Simulation summary

formula & system & functional & remark & ⁶⁹Ga nuclear quadrupole coupling eQV_zz/h [MHz] & Voronoi spin population of the atom [electrons] \\
\hline
GaN & nearest-neighbor Sn_Ga–V_N pair, charge +1, spin 1/2, about C1 symmetry, nucleus: Ga with 4 N at 1.93 to 1.95 Å, 6.51 Å from the atom with the most spin & PBEsol on HSE06 geometries & - & -5.19 & 0.007 \\
β-Ga₂O₃ & nearest-neighbor Mg_Ga–Zn_Ga pair, charge 0, spin 1, on the Ga site with 4 O at a mean 1.84 Å and the Ga site with 6 O at a mean 2.00 Å, about C1 symmetry, nucleus: Ga with 4 O at 1.81 to 1.89 Å, 1.89 Å from the atom with the most spin & PBEsol on HSE06 geometries & the ground state is unsure & 21.5 & -0.004 \\